HSE predicts that CsRbK4I6 in C2/m has a theoretical bandgap energy of 4.81 eV. HSE03 gives Zr3NbMg2C2 in P-6m2 a theoretical bandgap energy of 0.00 eV. DD-RSH-CAM gives C7H3ClN2O2 in P-1 (+1.6% strain along [010], no Poisson relaxation) a theoretical bandgap energy of 5.85 eV. HSE predicts that Y2PtZn in P4/mmm has a theoretical bandgap energy of 0.00 eV. PBEsol+DMFT gives RuCoSi in P4/nmm (+3% biaxial strain in the (001) plane, other dimensions held) a theoretical bandgap energy of 0.00 eV. B3LYP predicts that SbNS2F6 in C2/m (P = 2 GPa) has a theoretical bandgap energy of 3.85 eV. HSE predicts that TiBi2RuO6 in R3 has a theoretical bandgap energy of 1.98 eV. rVV10 predicts that ordered Hf1.5Ti0.5Ru in Amm2 has a theoretical bandgap energy of 0.00 eV. SCAN+rVV10 predicts that Al2B4As3PSb2 in Cm (uniaxial [010] strain of -1.5%) has a theoretical bandgap energy of 0.49 eV. LAK predicts that TiPtSi in P-62m has a theoretical bandgap energy of 0.00 eV. r²SCANh gives C20H16Br2 in P-1 (P = 1.5 GPa) a theoretical bandgap energy of 3.98 eV. MS-PBEl gives ZrTiIr in Imma a theoretical bandgap energy of 0.00 eV. GGA-PBEsol predicts that SnCd2S2Se in I4mm (ε_biax = -0.75% in the (110) plane) has a theoretical bandgap energy of 0.00 eV. HSEsol gives Ni2CuSn in Fm-3m (ε_biax = -1% in the (111) plane) a theoretical bandgap energy of 0.00 eV. HSEsol+SOC predicts that Ba2Si3O8 in P2_1 has a theoretical bandgap energy of 6.18 eV. HSE gives RbRhS2 in R-3m a theoretical bandgap energy of 2.11 eV. BEEF-vdW gives Ti2Fe2Rh2GaAl in P-4m2 a theoretical bandgap energy of 0.00 eV. TASK gives Zr5Ir4Co in P4/mmm a theoretical bandgap energy of 0.00 eV. r²SCAN gives Mg2PbSnSe4 in P2/m (on the lattice of Mg2PbSnS4) a theoretical bandgap energy of 0.26 eV. r²SCAN predicts that Pt3ZnPbSb in P1 has a theoretical bandgap energy of 0.00 eV. As measured, NbIr (phase not stated) has a band gap of 0 eV (a metal, no gap). r²SCAN predicts that L10 NbIr has a theoretical bandgap energy of 0.00 eV. r²SCAN gives TaRuAgAl in F-43m a theoretical bandgap energy of 0.00 eV. WC gives Rh4NiCu in P3m1 (uniaxial [0001] strain of -2.4%) a theoretical bandgap energy of 0.00 eV. HSE gives La2Ni3MnGe4 in P-4m2 a theoretical bandgap energy of 0.00 eV.